{"compound": "ordered K0.5Na0.5SrCl3", "space_group": "#146", "method": "PBEsol+D3(BJ)", "remark": "doubtful", "hole effective mass (harmonic mean over directions) [m0]": 1.924}
{"compound": "ordered Sc0.2Al0.4Ga0.4N", "space_group": "#119", "method": "r2SCAN meta-GGA", "hole effective mass (harmonic mean over directions) [m0]": 0.957}
{"compound": "aluminium monoxide", "space_group": "#44", "method": "GGA-PBEsol", "hole effective mass (harmonic mean over directions) [m0]": 1.387}
{"compound": "Sr5PbSe6", "space_group": "P-31m", "method": "r2SCAN meta-GGA", "hole effective mass (harmonic mean over directions) [m0]": 0.601, "isotropic shear modulus μ (Hill approximation) [GPa]": 26.57, "polycrystalline Young's modulus (Hill) [GPa]": 66.58, "single-crystal elastic constant C11 [GPa]": 74.02, "single-crystal elastic constant C12 [GPa]": 31.54}
{"compound": "C14H12O8S4", "space_group": "#2", "system": "+3.6% [100] uniaxial strain", "method": "r2SCAN meta-GGA", "remark": "doubtful", "hole effective mass (harmonic mean over directions) [m0]": 2.302}
{"compound": "C5FeO5", "space_group": "#15", "system": "under 8 GPa", "method": "rVV10", "remark": "doubtful", "hole effective mass (harmonic mean over directions) [m0]": 2.805}
{"compound": "ordered RhSbSe0.25S0.75", "space_group": "#146", "system": "+3% biaxial strain in (0001), no Poisson relaxation", "method": "r2SCAN meta-GGA", "hole effective mass (harmonic mean over directions) [m0]": 0.414, "ΔE vs. the undeformed cell [meV per atom]": 29.70, "mean in-plane stress (negative in compression) [GPa]": 7.851}
{"compound": "AgBC4PN3", "space_group": "#160", "system": "-2.4% [11-20] uniaxial strain", "method": "HSE06 hybrid DFT", "remark": "doubtful", "hole effective mass (harmonic mean over directions) [m0]": 2.471}
{"compound": "nitrogen", "space_group": "#63", "system": "under 3 GPa", "method": "r²SCAN+D3(BJ)", "remark": "doubtful", "hole effective mass (harmonic mean over directions) [m0]": 3.342}
{"compound": "Mg2RuH6", "space_group": "Fm-3m", "system": "-2% uniaxial strain along [111]", "method": "r2SCAN meta-GGA", "remark": "doubtful", "hole effective mass (harmonic mean over directions) [m0]": 7.312}
{"compound": "C6H6In2F2O4", "space_group": "P-1", "system": "at 0.5 GPa", "method": "rVV10", "remark": "doubtful", "hole effective mass (harmonic mean over directions) [m0]": 3.137}
{"compound": "CdPb2ZnO4", "space_group": "Imm2", "system": "at 5 GPa", "method": "DFT-LDA", "hole effective mass (harmonic mean over directions) [m0]": 0.866}